{"formula": "C6H11BrN2O", "sg": "P-1, No. 2", "xc": "r2SCAN+rVV10", "modulus of rigidity (G) [GPa]": 5.6, "Young's modulus [GPa]": 14.8, "Poisson ratio (ν)": 0.31, "theoretical density [g/cc]": 1.73, "modulus of hydrostatic compression [GPa]": 12.5, "universal anisotropy index A^U": 3.3}
{"formula": "Bi5Al3Cl12 (bismuth aluminum chloride)", "sg": "R-3c, No. 167", "xc": "r2SCAN + spin-orbit coupling", "spin-orbit-induced spin splitting in the valence band [meV]": 0.00, "linear-in-k valence-band spin-splitting parameter [eV Å]": 0.00, "magnitude of the conduction-band spin splitting [meV]": 0.00, "spin-splitting coefficient α for conduction electrons [eV Å]": 0.00}
{"formula": "Bi2Ga2Cr2O9 (bismuth gallium chromium oxide)", "sg": "Pbam, No. 55", "xc": "DFT-HSE06", "calculated direct band gap [eV]": 3.14, "calculated electronic band gap E_g with SOC included [eV]": 2.97}
{"formula": "Rh-Hf-Al compound Rh2HfAl", "sg": "I4/mmm, No. 139", "xc": "DFT-r2SCAN", "remark": "metallic, and in good metals electrons carry most of the heat", "ratio of bulk modulus to shear modulus": 2.41, "longitudinal wave speed c_L [km/s]": 5.35, "S-wave velocity V_S [km/s]": 2.76, "mean sound velocity v_m [km/s]": 3.09, "θ_D [K]": 371, "minimum lattice contribution to the thermal conductivity [W/m·K]": 0.98}
{"formula": "BHSe", "sg": "C2/m, No. 12", "xc": "r2SCAN+rVV10", "occupation n_2p per B atom": 2.3, "occupation n_1s per H atom": 0.9, "band center ε_1s − E_VBM of occupied H states [eV]": -4.30, "occupation n_4p per Se atom": 4.0, "band center ε_4p − E_VBM of occupied Se states [eV]": -2.69}
{"formula": "La3AgAu2", "sg": "P4/mmm", "xc": "DFT-r2SCAN", "stiffness matrix element C11 [GPa]": 88.3, "stiffness matrix element C12 [GPa]": 54.3, "stiffness matrix element C13 [GPa]": 54.3, "stiffness matrix element C33 [GPa]": 84.4, "stiffness matrix element C44 [GPa]": 20.1, "stiffness matrix element C66 [GPa]": 21.0}
{"formula": "Co4ZnGe2", "sg": "R-3m", "xc": "DFT-r2SCAN", "closest Co–Ge contact distance [Å]": 2.31, "closest Co–Zn contact distance [Å]": 2.41}
{"formula": "Sr-Ca-Mg-Pd compound SrCa2MgPd", "sg": "P4/mmm, No. 123", "xc": "DFT-r2SCAN", "Drude plasma frequency [eV]": 3.55, "rms band velocity at the Fermi level [×10⁵ m/s]": 5.38, "product of resistivity and mean free path [×10⁻¹⁶ Ω m²]": 22.6, "plasma frequency along the direction where it is lowest [eV]": 3.42, "maximum plasma frequency [eV]": 3.79, "figure of merit ρλ along the optimal transport axis [×10⁻¹⁶ Ω m²]": 19.8}
{"formula": "Mn-Pd-Au compound MnPd15Au4", "sg": "P4/mmm, No. 123", "xc": "DFT-r2SCAN", "formation energy from the elements [eV/atom]": -0.1}
{"formula": "CsTlSb (cesium thallium antimonide)", "sg": "P-1, No. 2", "xc": "r2SCAN+rVV10", "R at λ = 450 nm [%]": 43, "R at λ = 550 nm [%]": 35, "R at λ = 633 nm [%]": 32, "R at λ = 650 nm [%]": 32}
{"formula": "layered lithium trititanate", "xc": "DFT-r2SCAN", "r²SCAN bandgap excluding SOC [eV]": 3.55}
{"formula": "NaLi2SbCl8", "sg": "P-1, No. 2", "xc": "r2SCAN+rVV10", "occupation n_5s per Sb atom": 1.3, "band center ε_5s − E_VBM of occupied Sb states [eV]": -10.71, "occupation n_5p per Sb atom": 2.2, "occupation n_3p per Cl atom": 5.5, "band center ε_3p − E_VBM of occupied Cl states [eV]": -1.82}